1. tetragonal ordered RuCoCuAl0.5Ga0.5 in #99, 2 + 2 superlattice: DFT (PBEsol) formation energy 0.0 eV per atom
2. hexagonal ordered AlSb0.5As0.5 in #187, 1 + 1 superlattice: DFT (LDA) (remark: doubtful: it includes the strain energy of another functional's geometry) formation energy -0.1 eV per atom